Relaxed structures from a DFT study of Ge on P's site at the P core of the 90° Shockley partial in InP (F-43m)

They can include metastable forms and reference structures, such as a clean host or a free molecule. Learned potentials proposed many of the starting structures, and made any amorphous part.

The defect in the dipole's cell (GeIn288P287, charge -1), relaxed in r2SCAN:
576
Lattice="20.4103 -20.5032 0.021 22.9027 20.5032 -0.0398 0 0 16.707" pbc="T T T"
P 11.417 -10.663 0.023
P 21.135 -7.263 0.003
In 8.95 -6.364 0.016
In 30.708 -6.42 0.009
P 30.773 -3.855 0.026
P 37.708 -3.93 0.005
P 8.851 -3.81 0.014
P 23.671 -3.838 0.006
In 3.964 -2.976 0.006
In 26.077 -2.956 -0.003
In 1.105 0.429 0.003
In 8.184 0.406 0.034
P 36.876 2.939 -0.004
P 22.076 2.989 -0.013
In 17.378 3.898 -0.007
In 24.493 3.865 -0.016
P 17.442 6.441 0.002
P 24.6 6.423 -0.008
P 31.882 6.373 0.042
In 19.832 7.282 -0.007
In 27.02 7.271 -0.001
In 34.306 7.256 -0.006
P 12.654 9.771 -0.006
P 19.84 9.833 0.001
P 27.052 9.833 -0.006
In 15.04 10.625 0.032
In 22.234 10.695 -0.011
In 29.471 10.689 0.008
P 22.182 13.253 -0.016
P 29.439 13.251 -0.015
In 17.387 14.024 -0.004
In 24.585 14.108 -0.022
In 19.646 17.494 -0.026
P 3.53 -0.439 0.067
In 31.864 3.793 0.118
P 15.004 13.172 0.086
In 14.548 0.589 0.194
In 33.179 -3.096 0.287
P 33.933 -0.617 0.904
In 12.058 0.592 1.46
P 36.006 -0.629 1.745
P 12.751 -3.719 1.926
In 12.672 -6.297 2.029
P 30.046 -0.49 2.005
In 25.392 0.448 1.987
In 40.844 0.449 2.042
P 11.425 3.034 2.013
In 6.755 3.899 2.031
In 13.789 3.933 2.047
In 9.066 7.284 2.027
P 22.839 20.06 2.048
P 17.622 -17.505 2.091
In 20.033 -16.646 2.095
P 19.913 -14.093 2.093
P 27.083 -14.058 2.065
In 15.028 -13.266 2.099
In 22.32 -13.238 2.09
P 15.035 -10.686 2.094
P 22.287 -10.682 2.087
P 29.448 -10.678 2.073
In 31.86 -9.897 2.085
In 10.214 -9.759 2.117
In 17.463 -9.825 2.095
In 24.689 -9.817 2.086
P 31.842 -7.361 2.087
P 17.515 -7.259 2.099
P 24.723 -7.262 2.084
P 10.23 -7.173 2.103
In 19.942 -6.405 2.092
In 27.126 -6.416 2.078
P 27.222 -3.857 2.076
P 5.224 -3.812 2.106
P 20.085 -3.844 2.1
In 36.513 -3.145 2.099
In 22.508 -2.966 2.085
In 29.624 -3.037 2.099
In 7.647 -2.911 2.14
In 15.277 -2.93 2.055
P 15.91 -0.446 2.114
P 22.947 -0.426 2.059
In 4.783 0.434 2.131
In 18.282 0.423 2.104
P 4.391 2.979 2.07
P 18.51 2.98 2.08
P 25.709 2.999 2.063
In 35.538 3.72 2.082
In 28.163 3.835 2.074
In 20.902 3.853 2.08
P 35.505 6.319 2.07
P 21.006 6.411 2.083
P 28.24 6.404 2.084
P 13.844 6.464 2.085
In 30.674 7.247 2.135
In 16.246 7.26 2.093
In 23.405 7.282 2.082
P 16.246 9.804 2.115
P 23.437 9.842 2.08
P 30.704 9.828 2.098
In 18.634 10.661 2.093
In 25.845 10.704 2.08
P 18.586 13.213 2.093
P 25.811 13.265 2.07
In 20.969 14.086 2.076
In 28.227 14.131 2.076
P 20.845 16.642 2.062
In 23.228 17.514 2.051
In 34.222 -6.539 2.22
P 7.236 -0.374 2.252
P 33.03 2.886 2.253
P 34.167 -4 2.415
In 32.351 0.411 2.652
P 12.322 -0.421 3.853
In 28.829 0.432 4.036
In 37.076 0.423 3.994
In 11.645 -2.884 4.087
P 26.443 -0.435 4.129
P 39.561 -0.437 4.059
P 14.928 2.962 4.118
P 7.875 3.106 4.141
In 39.284 3.838 4.132
In 10.267 3.939 4.11
P 10.256 6.48 4.118
P 24.444 16.651 4.141
In 19.637 17.526 4.134
P 21.227 -17.516 4.182
In 23.628 -16.657 4.183
P 16.274 -14.104 4.18
P 23.507 -14.104 4.179
In 18.696 -13.247 4.179
In 25.903 -13.247 4.171
P 11.419 -10.678 4.195
P 18.677 -10.687 4.177
P 25.855 -10.696 4.173
In 28.254 -9.867 4.168
In 13.832 -9.768 4.172
In 21.092 -9.83 4.176
P 21.14 -7.272 4.174
P 28.248 -7.326 4.173
P 13.858 -7.184 4.151
In 30.665 -6.595 4.187
In 16.309 -6.367 4.182
In 23.547 -6.401 4.171
In 9.03 -6.233 4.194
P 30.641 -4.071 4.163
P 37.705 -3.905 4.201
P 16.421 -3.804 4.189
P 23.679 -3.844 4.166
P 9.066 -3.628 4.199
In 3.942 -2.986 4.184
In 18.886 -2.965 4.177
In 26.088 -2.985 4.161
P 3.538 -0.444 4.174
P 19.362 -0.435 4.234
In 1.133 0.436 4.152
In 14.72 0.392 4.192
In 21.793 0.439 4.175
P 22.088 2.991 4.164
P 29.353 2.956 4.184
P 36.845 2.969 4.151
In 17.315 3.827 4.161
In 24.505 3.862 4.154
P 17.411 6.385 4.178
P 24.615 6.426 4.164
P 31.877 6.354 4.245
In 19.805 7.247 4.171
In 34.307 7.237 4.165
In 12.655 7.286 4.167
In 27.031 7.293 4.165
P 12.641 9.825 4.173
P 19.83 9.803 4.175
P 27.078 9.861 4.164
In 15.049 10.613 4.21
In 22.223 10.678 4.17
In 29.501 10.739 4.176
P 22.177 13.235 4.162
P 29.508 13.32 4.159
In 17.391 14.042 4.187
In 24.576 14.096 4.157
In 31.848 3.771 4.337
P 15.025 13.152 4.263
In 8.36 0.588 4.381
In 32.925 -3.13 4.497
P 32.249 -0.634 5.131
In 10.846 0.585 5.649
P 30.168 -0.627 5.947
P 36.116 -0.505 6.14
In 40.815 0.433 6.148
In 29.585 -3.128 6.23
In 25.36 0.463 6.246
P 11.432 3.033 6.173
In 13.825 3.847 6.219
In 28.126 3.871 6.24
P 13.839 6.4 6.231
In 9.068 7.279 6.22
P 25.802 13.247 6.244
In 20.971 14.093 6.247
In 28.216 14.109 6.241
P 20.844 16.653 6.219
In 23.228 17.526 6.225
P 22.848 20.075 6.194
P 17.598 -17.516 6.263
In 20.016 -16.66 6.267
P 19.902 -14.103 6.27
P 27.082 -14.065 6.274
In 15.068 -13.224 6.269
In 22.312 -13.248 6.268
P 15.051 -10.657 6.256
P 22.278 -10.691 6.267
P 29.45 -10.679 6.26
In 31.855 -9.876 6.287
In 10.216 -9.764 6.282
In 17.478 -9.815 6.263
In 24.679 -9.826 6.26
P 17.527 -7.257 6.255
P 24.708 -7.273 6.262
P 31.841 -7.337 6.304
P 10.23 -7.177 6.279
In 19.952 -6.405 6.26
In 27.114 -6.445 6.268
In 12.671 -6.299 6.264
P 27.186 -3.891 6.258
P 5.203 -3.842 6.263
P 20.092 -3.849 6.25
P 12.739 -3.716 6.27
In 36.503 -3.055 6.273
In 22.513 -2.975 6.25
In 7.614 -2.918 6.264
In 15.245 -2.915 6.302
P 6.99 -0.432 6.314
P 22.953 -0.437 6.259
In 4.623 0.427 6.298
In 18.124 0.43 6.308
P 4.381 2.985 6.258
P 18.486 2.975 6.255
P 25.689 3.011 6.252
In 20.892 3.84 6.25
In 35.631 3.84 6.281
In 6.756 3.889 6.257
P 21.001 6.401 6.259
P 28.229 6.43 6.26
P 35.554 6.403 6.255
In 16.231 7.241 6.268
In 23.403 7.269 6.253
In 30.663 7.271 6.308
P 16.243 9.789 6.293
P 23.433 9.83 6.256
P 30.7 9.845 6.271
In 18.634 10.644 6.262
In 25.842 10.688 6.254
P 18.596 13.195 6.262
In 34.233 -6.531 6.368
P 15.662 -0.38 6.417
P 33.214 2.935 6.436
P 34.189 -3.987 6.495
In 33.834 0.453 6.839
P 10.574 -0.437 8.027
In 37.353 0.4 8.173
In 29.127 0.459 8.183
In 25.895 -13.199 8.347
P 25.874 -10.651 8.35
In 28.281 -9.814 8.349
P 13.893 -7.23 8.328
In 16.335 -6.397 8.35
P 30.773 -3.857 8.34
P 37.716 -3.935 8.333
P 16.483 -3.844 8.345
P 23.67 -3.839 8.337
In 26.076 -2.961 8.332
In 11.269 -2.903 8.26
P 19.367 -0.454 8.345
P 39.744 -0.453 8.28
P 26.642 -0.43 8.255
In 21.773 0.439 8.33
P 36.873 2.935 8.349
P 7.931 2.979 8.322
P 22.075 2.989 8.343
P 29.387 3.002 8.303
P 15.004 3.1 8.334
In 10.293 3.889 8.273
In 17.378 3.898 8.348
In 24.492 3.866 8.342
In 39.286 3.851 8.325
P 10.254 6.434 8.299
P 24.6 6.423 8.348
In 12.66 7.232 8.318
In 19.831 7.282 8.349
In 34.305 7.254 8.348
P 12.656 9.767 8.325
P 27.052 9.833 8.349
In 22.234 10.695 8.344
P 22.182 13.253 8.338
P 29.439 13.251 8.339
In 17.388 14.02 8.344
In 24.585 14.108 8.333
P 24.456 16.664 8.315
In 19.651 17.494 8.315
P 21.216 -17.52 8.358
In 23.613 -16.656 8.362
P 16.277 -14.092 8.362
P 23.51 -14.097 8.357
In 18.698 -13.238 8.36
P 11.416 -10.665 8.376
P 18.673 -10.678 8.357
In 13.842 -9.799 8.353
In 21.089 -9.823 8.355
P 21.134 -7.264 8.354
P 28.305 -7.262 8.357
In 8.95 -6.364 8.37
In 23.546 -6.4 8.354
In 30.707 -6.422 8.391
P 8.851 -3.81 8.368
In 3.964 -2.976 8.36
In 18.929 -2.987 8.351
P 3.53 -0.439 8.419
In 1.105 0.429 8.356
In 8.184 0.406 8.387
P 17.442 6.441 8.357
P 31.883 6.366 8.393
In 27.019 7.271 8.355
P 19.84 9.833 8.357
In 15.041 10.622 8.381
In 29.471 10.689 8.362
P 15.006 13.167 8.438
In 14.548 0.588 8.549
In 31.867 3.784 8.471
In 33.178 -3.109 8.667
P 33.929 -0.624 9.272
In 12.057 0.592 9.814
P 36.008 -0.638 10.099
P 12.753 -3.718 10.281
P 30.044 -0.469 10.337
In 25.4 0.441 10.346
P 17.62 -17.506 10.443
In 20.031 -16.648 10.448
P 19.91 -14.094 10.445
P 27.08 -14.066 10.419
In 22.318 -13.24 10.444
P 15.036 -10.686 10.447
P 22.284 -10.684 10.44
P 29.448 -10.69 10.429
In 31.867 -9.925 10.426
In 17.464 -9.824 10.448
In 24.685 -9.817 10.441
P 31.853 -7.405 10.433
P 24.723 -7.264 10.438
In 19.945 -6.405 10.446
In 27.129 -6.41 10.447
In 12.673 -6.296 10.383
P 27.205 -3.852 10.4
P 20.097 -3.845 10.45
In 36.533 -3.158 10.433
In 22.526 -2.97 10.435
In 29.617 -3.021 10.431
In 15.28 -2.929 10.412
P 22.954 -0.429 10.41
In 40.842 0.447 10.395
P 4.388 2.975 10.424
P 11.425 3.034 10.365
P 18.51 2.981 10.436
P 25.713 2.993 10.415
In 35.536 3.72 10.436
In 28.168 3.828 10.429
In 6.753 3.893 10.384
In 13.788 3.935 10.399
In 20.902 3.853 10.437
P 35.507 6.32 10.423
P 21.006 6.411 10.439
P 28.243 6.398 10.436
P 13.841 6.467 10.433
In 9.064 7.276 10.38
In 16.243 7.262 10.446
In 23.405 7.281 10.438
P 23.435 9.841 10.436
P 30.705 9.826 10.45
In 18.63 10.663 10.446
In 25.845 10.702 10.436
P 18.581 13.215 10.448
P 25.81 13.263 10.425
In 20.965 14.086 10.429
In 28.226 14.13 10.431
P 20.841 16.643 10.41
In 23.225 17.512 10.403
P 22.838 20.058 10.399
In 15.028 -13.266 10.452
In 10.214 -9.76 10.47
P 17.517 -7.258 10.452
P 10.231 -7.174 10.456
P 5.222 -3.813 10.46
In 7.646 -2.913 10.494
P 15.91 -0.444 10.47
In 4.781 0.431 10.484
In 18.284 0.423 10.461
In 30.677 7.243 10.487
P 16.242 9.806 10.469
In 34.216 -6.537 10.571
P 7.235 -0.376 10.605
P 33.033 2.883 10.605
P 34.206 -4.007 10.767
In 32.344 0.407 11.028
P 12.321 -0.42 12.207
In 37.075 0.421 12.346
In 11.645 -2.883 12.441
P 39.561 -0.438 12.412
In 28.845 0.421 12.397
P 21.222 -17.522 12.535
In 23.623 -16.665 12.537
P 16.275 -14.104 12.534
P 23.498 -14.114 12.532
In 25.894 -13.263 12.525
In 18.696 -13.247 12.532
P 11.42 -10.676 12.549
P 18.677 -10.687 12.531
P 25.838 -10.718 12.526
In 28.234 -9.89 12.521
In 13.834 -9.765 12.526
In 21.092 -9.831 12.529
P 28.237 -7.366 12.526
P 21.141 -7.273 12.527
P 13.86 -7.182 12.504
In 30.663 -6.629 12.533
In 16.312 -6.365 12.536
In 23.548 -6.402 12.524
In 9.03 -6.233 12.547
Ge 30.61 -4.106 12.489
P 16.431 -3.803 12.542
P 23.691 -3.846 12.518
In 3.938 -2.988 12.538
In 18.899 -2.967 12.531
In 26.11 -2.997 12.513
P 3.535 -0.446 12.528
P 26.455 -0.442 12.482
In 1.13 0.432 12.505
In 14.719 0.397 12.546
In 21.801 0.434 12.529
P 14.925 2.968 12.472
P 22.092 2.987 12.518
P 29.36 2.952 12.538
P 36.845 2.97 12.504
P 7.874 3.102 12.495
In 17.313 3.829 12.515
In 39.282 3.837 12.485
In 10.265 3.936 12.464
In 24.511 3.856 12.508
P 17.408 6.388 12.533
P 24.617 6.421 12.518
P 10.255 6.476 12.472
In 19.802 7.25 12.525
In 34.309 7.24 12.518
In 12.654 7.282 12.521
In 27.035 7.285 12.52
P 12.639 9.816 12.527
P 19.825 9.806 12.529
P 27.079 9.855 12.518
In 22.219 10.678 12.524
In 29.501 10.737 12.529
P 22.172 13.236 12.517
P 29.508 13.318 12.512
In 17.383 14.046 12.542
In 24.573 14.095 12.511
P 24.438 16.65 12.496
In 19.639 17.525 12.488
P 37.71 -3.901 12.555
P 9.066 -3.628 12.552
P 19.368 -0.436 12.587
P 31.88 6.356 12.598
In 15.043 10.617 12.565
P 15.019 13.153 12.618
In 8.359 0.585 12.735
In 31.852 3.773 12.689
In 32.909 -3.163 12.862
P 32.255 -0.622 13.506
In 10.845 0.586 14.004
P 30.173 -0.616 14.324
P 36.117 -0.497 14.496
In 40.814 0.432 14.501
P 11.431 3.033 14.528
P 22.847 20.074 14.549
P 17.596 -17.517 14.617
In 20.015 -16.661 14.621
P 19.9 -14.104 14.624
P 27.08 -14.071 14.627
In 22.31 -13.25 14.622
In 15.073 -13.218 14.622
P 15.054 -10.652 14.61
P 22.276 -10.693 14.621
P 29.448 -10.688 14.612
In 10.217 -9.763 14.635
In 17.481 -9.813 14.617
In 24.676 -9.826 14.611
P 17.53 -7.255 14.609
P 24.71 -7.274 14.616
P 10.231 -7.177 14.632
In 19.956 -6.404 14.614
In 27.116 -6.434 14.605
In 12.671 -6.298 14.617
P 27.166 -3.883 14.641
P 5.201 -3.843 14.617
P 20.104 -3.849 14.607
P 12.741 -3.715 14.622
In 29.585 -3.14 14.585
In 22.532 -2.98 14.607
In 36.521 -3.046 14.635
In 7.612 -2.919 14.618
P 22.961 -0.44 14.615
In 25.372 0.455 14.599
P 4.379 2.981 14.611
P 18.487 2.975 14.607
P 25.696 3.004 14.607
In 20.893 3.839 14.601
In 6.754 3.885 14.611
In 13.823 3.851 14.575
In 28.135 3.859 14.598
In 35.639 3.852 14.635
P 13.835 6.405 14.592
P 21 6.4 14.61
P 28.233 6.422 14.616
P 35.559 6.413 14.609
In 16.228 7.244 14.623
In 9.065 7.273 14.574
In 23.403 7.268 14.604
P 16.239 9.792 14.649
P 23.432 9.829 14.608
P 30.701 9.846 14.624
In 18.629 10.648 14.618
In 25.842 10.686 14.605
P 18.59 13.2 14.618
P 25.801 13.246 14.597
In 20.967 14.094 14.602
In 28.215 14.108 14.594
P 20.837 16.654 14.581
In 23.223 17.524 14.581
In 31.859 -9.896 14.652
P 31.847 -7.371 14.659
In 34.223 -6.523 14.722
In 15.248 -2.914 14.652
P 6.99 -0.433 14.668
In 4.621 0.424 14.651
In 18.125 0.429 14.66
In 30.664 7.271 14.66
P 15.663 -0.379 14.769
P 33.222 2.962 14.794
P 34.221 -3.98 14.855
In 33.832 0.478 15.182
P 10.573 -0.437 16.381
In 29.142 0.446 16.534
In 37.357 0.404 16.524
In 11.269 -2.903 16.612
P 39.745 -0.453 16.636
P 26.648 -0.428 16.619
In 10.293 3.89 16.629
P 21.216 -17.52 16.711
In 23.614 -16.656 16.715
P 16.279 -14.09 16.716
P 23.511 -14.097 16.71
In 18.7 -13.237 16.715
In 25.896 -13.198 16.698
P 18.674 -10.677 16.712
P 25.875 -10.65 16.701
In 13.843 -9.798 16.706
In 21.09 -9.823 16.709
In 28.281 -9.812 16.694
P 28.305 -7.259 16.701
P 13.894 -7.229 16.681
In 16.335 -6.396 16.703
In 23.547 -6.399 16.704
P 16.483 -3.844 16.697
In 18.929 -2.987 16.701
P 19.368 -0.454 16.696
In 21.774 0.439 16.68
P 7.932 2.98 16.676
P 29.391 2.994 16.673
P 15.004 3.1 16.688
In 39.289 3.853 16.68
P 10.254 6.435 16.655
In 12.659 7.235 16.683
P 24.456 16.664 16.669
